{"formula": "reaction N2H4* → 2 NH2* on Ru(0001) precovered with 1.3 PhEt per nm²", "case": "1.59 nm² cell, PhEt: ethylbenzene", "xc": "r²SCAN+rVV10//rev-vdW-DF2", "remark": "the same calculation in rev-vdW-DF2 missed its lab check on clean surfaces' barriers; any barrier to entering the layer is left out", "transition-state level on the energy profile, with the gas-phase reactant as zero [eV]": -1.09}
{"formula": "Si₂H₆* → SiH₃SiH₂* + H* on Mo(110) precovered with 3.6 Br/nm²", "case": "slab cell with a surface area of 1.12 nm²", "xc": "optB88-vdW//rev-vdW-DF2", "remark": "the same calculation in rev-vdW-DF2 missed its lab check on clean surfaces' barriers; a reactant or product has no intact minimum; further bonds break past the saddle", "transition-state level on the energy profile, with the gas-phase reactant as zero [eV]": -3.43}